r2SCAN meta-GGA gives V2Cu3Tl3S8 (C2, no. 5) a Vzz(V) of -0.68 ×10²¹ V/m², a ηQ(V) of 0.94, a V quadrupolar coupling constant CQ (absolute value) of 0.854 MHz and a highest pure quadrupole resonance frequency of vanadium of 0.166 MHz.
r2SCAN+U predicts that VCrPbO5 (C2/c, no. 15) has a hull distance of 43 meV per atom, a mass per unit volume of 6.11 g cm⁻³ and a heat of formation with spin-orbit effects included of -2.107 eV per atom.
r2SCAN+rVV10 gives ZrU2Cs2Se6 (C2/m, no. 12) a local magnetic moment on U of 2.52 μ_B and a local magnetic moment on Zr of 0.24 μ_B.
r2SCAN+rVV10 predicts that KC6O3NH2Cl2 (P-1, no. 2) has a density-of-states mass md* for holes of 4.0 m_0, a valence-band effective DOS at 300 K of 2e+20 cm⁻³ and an energy separation between the two highest valence bands of 0.00 eV.